DFT results

| formula | space group | case | theory | remark | E_vac − EF [eV] |
|---|---|---|---|---|---|
| Au6In2Sn | C2/m | (100) surface, 4.3 Å film | HSE06 | doubtful | 4.21 |